formula; symmetry; case; method; remark; ΔHf [eV/atom]; experiment
hexagonal Al₃FePt₂Hf₃; P6̄2m, #189; -; optB88-vdW; -; -0.9; -
tetragonal RhIrFe₂Hf₄; P4/mmm, #123; -; N12; doubtful: it includes the strain energy of another functional's geometry; -0.6; -
tetragonal Cd₄SrGe₃; P4/mmm, #123; -; SevenNet-0 (machine-learned potential); -; -0.2; -
orthorhombic ScCd₂CuTe₄; Aem2, #39; -; rSCAN; doubtful: it includes the strain energy of another functional's geometry; -0.6; -
rhombohedral InScCu₂O₄; R3̄m, #166; -; hybrid DFT (HSE06); -; -1.9; -
NbCu2; Immm; -; PET-OMat-S (machine-learned potential); doubtful: it relaxed to a cell whose proportions differ from the given one's by over 8%; 0.1; -
cubic Ir₂Ta; Fd3̄m, #227; -; DFT (LDA); doubtful: it includes the strain energy of another functional's geometry; -0.2; -
monoclinic CaBaGeS₄; P2₁/m, #11; -; DFT (PBEsol); -; -1.5; -
tetragonal AuCo₄; I4/m, #87; ferromagnetic; DFT (PBEsol); -; 0.1; -
hexagonal diplatinum silicide; P6₃/mmc, #194; -; DFT (PBEsol); -; -0.5; Pt2Si (I4/mmm): formation enthalpy = -213 kJ/mol (298 K)
tetragonal CdBeSi₂As₄; I4̄, #82; -; hybrid DFT (HSE06); -; -0.2; -
Cd6OTe5; P3m1; -; hybrid DFT (HSE06); -; -0.5; -
tetragonal Pt₄Si; P4/nmm, #129; -; hybrid DFT (HSE06); doubtful: it includes the strain energy of another functional's geometry; -0.6; -
NdZnPO; R-3m; -; MACE-MPA-0 (machine-learned potential); -; -1.9; -
orthorhombic CoHf₁₅; Cmmm, #65; -; DFT (PBEsol); -; 0.1; -
tetragonal Hg₄SSe₂Te; I4̄2m, #121; -; PET-OMAD-S (machine-learned potential); -; -0.2; -
orthorhombic Au₆Pd₂Ru; Immm, #71; -; PET-OMat-S (machine-learned potential); -; 0.1; -
α-carbon monoxide; -; -; DFT (LDA); -; -0.2; -
tetragonal ZrBi₂Ag₂O₄Se₂; I4/mmm, #139; -; HSE06+D3(BJ); doubtful: it includes the strain energy of another functional's geometry; -1.5; -
tetragonal CoCs₅SeO₂; P4/mmm, #123; -; hybrid DFT (HSE06); doubtful: it includes the strain energy of another functional's geometry; -1.2; -
cubic CuCo; Pm3̄m, #221; -; AM05; doubtful: it includes the strain energy of another functional's geometry; 0.3; -
TiSi2-type Al₂Ru; -; -; vdW-DF2; -; -0.7; -
orthorhombic W₃ZrSi₂; Fmm2, #42; -; AM05; doubtful: it includes the strain energy of another functional's geometry; -0.3; -
triclinic Nb₂VCr₂N₅; P1̄, #2; P1̄-ordered; DFT (r2SCAN); -; -1.0; -
Pb4CdS5; I4/mmm; -; DFT (r2SCAN); -; -0.7; -
Nb2Ni3Si4; P-3m1; -; DFT (r2SCAN); -; -0.3; -
trigonal Ni₂Au₇; P3̄1m, #162; -; DFT (LDA); doubtful: it includes the strain energy of another functional's geometry; 0.2; -
orthorhombic AlCuPt₂; Cmmm, #65; -; RPA@r2SCAN; -; -0.7; -
Y2OS2; P4/nmm; -; rVV10; -; -2.7; -
tetragonal Al₄In₂YNd; P4/mmm, #123; -; MACE-MPA-0 (machine-learned potential); -; -0.4; -
Ga5Al2N7; Imm2; Imm2 order with 48% unlike pairs; PET-OMAD-S (machine-learned potential); -; -0.9; -
triclinic C₁₄H₄Cl₆N₄; P1̄, #2; -; HSE06+D3(BJ); -; 0.0; -